Computed values

We ran hybrid DFT (HSE06) on BaHfPb2O6 in P4mm and found that its computed smallest direct gap is 2.672 eV.
We ran DFT (PBEsol) on Co2AgCu2 in R-3m and found that its ΔHf is 0.28 eV atom⁻¹.
When Al3BRu6Y2 in P-6m2 is calculated with DFT (LDA) (remark: doubtful: it includes the strain energy of another functional's geometry), the ΔHf is -0.27 eV atom⁻¹.
When GeMg8O16Si3 in Pm is calculated with hybrid DFT (HSE06), the E_onset (α = 10 μm⁻¹) is 7.181 eV, the optical reflectivity at a wavelength of 589 nm is 5.489 %, the real refractive index (589 nm) is 1.612, the extinction coefficient k at 589 nm is 0.000, the real refractive index (193 nm) is 1.809 and the extinction coefficient k at 193 nm is 0.002.
We ran DFT (r2SCAN) on Nb5Cr in Cmmm (+2% biaxial strain in the (001) plane, other dimensions held) and found that its average nearest-neighbour interatomic distance is 2.711 Å, its minimum first-shell distance around Nb is 2.653 Å and its d_max from Nb to its first coordination shell is 3.531 Å.
We ran DFT (PBEsol) on Ag8Ni in I4/mmm and found that its bulk elastic modulus is 127 GPa.
We ran hybrid DFT (HSE06) on AlBiS2 in P2/c (remark: doubtful: it includes the strain energy of another functional's geometry) and found that its ΔHf is -0.82 eV atom⁻¹.
We ran PET-OMat-S (machine-learned potential) on Al2CuRh in P4/mmm (remark: without LO-TO splitting) and found that its highest Γ-point phonon frequency is 344 cm^-1.
We ran MGGAC on Al5Fe4Ir in P4/mmm (biaxially strained by +1.6% in the (001) plane, cell otherwise fixed) and found that its computed E_gap is 0.00 eV.
When HfS3Te3Zr2 in Cm (biaxially strained by +2.4% in the (001) plane, cell otherwise fixed) is calculated with DFT (LDA), the computed E_gap is 0.00 eV.
We ran DFT (PBEsol) on MnV7 in I4/mmm (remark: without LO-TO splitting) and found that its highest Γ-point phonon frequency is 300 cm^-1.
We ran optB86b-vdW on Al4CoRu2 in R-3m and found that its DOS within ~0.2 eV of EF is 0.519 states/eV per atom.
When CuMoRu4 in I422 (in the unit cell of MoCo4Cu) is calculated with hybrid DFT (HSE06), the computed E_gap is 0.00 eV.
When Cd2O10P2U in C2/m is calculated with hybrid DFT (HSE06), the V/N is 14.5 Å^3/atom.
We ran DFT (PBEsol) on Cu2LaLuO5 in Cm (uniaxial strain ε = +3.6% along [010]) and found that its V/N is 12.9 Å^3/atom.
We ran DFT (PBEsol) on Ga8HfMn3 in P3m1 (P = 3 GPa) and found that its optical reflectivity at a wavelength of 589 nm is 58.26 %, its real refractive index (589 nm) is 3.353, its extinction coefficient k at 589 nm is 3.631, its real refractive index (193 nm) is 0.857 and its extinction coefficient k at 193 nm is 2.792.
When Ba3Sc2HfO9 in P-3m1 (-1% biaxial strain in the (0001) plane) is calculated with DFT (PBEsol), the V/N is 14.2 Å^3/atom.
When Al4CuNi in P3m1 (biaxially strained by -3% in the (10-10) plane, cell otherwise fixed) is calculated with PET-OMat-S (machine-learned potential), the E(ε) − E(0) is 22.46 meV/atom and the average in-plane stress (tensile positive) is -9.198 GPa.
When AlCo6In5 in Cmmm is calculated with r2SCAN+rVV10, the computed E_gap is 0.00 eV.
When Al5As7In3P in R3m is calculated with DFT (PBEsol), the orientationally averaged effective hole mass (harmonic average) is 0.179 m_0.
We ran DFT (PBEsol) on PuSi2 (plutonium disilicide) in P6/mmm (remark: not the ground state) and found that its DOS within ~0.2 eV of EF is 2.379 states/eV per atom, its mean Fermi velocity ⟨vF⟩ is 1.266 10⁵ m/s, its spin polarization near EF is 71.71 % and its max. atomic spin moment ms is 4.786 μB.
When HfS2 (hafnium disulfide) in P42/nmc is calculated with PBEsol+SOC, the V/N is 19.6 Å^3/atom.
When Ga6PtSr in P4/mmm is calculated with MACE-MPA-0 (machine-learned potential), the ΔHf is -0.51 eV atom⁻¹.
We ran hybrid DFT (HSE06) on CuHfLiS4Zn in P222 (uniaxial strain ε = +2% along [010]) and found that its d_max from Li to its first coordination shell is 2.410 Å and its average lateral strain is -0.700 %.